DFT results

We ran optB88-vdW on CsLuZnF6 (P312) and found that its C33 is 34.48 GPa, its C44 is 15.42 GPa, its polycrystalline Poisson's ratio ν (Hill average) is 0.346, its longitudinal sound velocity vl (polycrystalline) is 3.428 km s⁻¹, its polycrystalline transverse sound velocity is 1.664 km s⁻¹ and its θD from elastic constants is 208.3 K.

When Mn2HfTeO8 (Cmmm) is calculated with HSE06, the net magnetization is 0.50 μB/atom.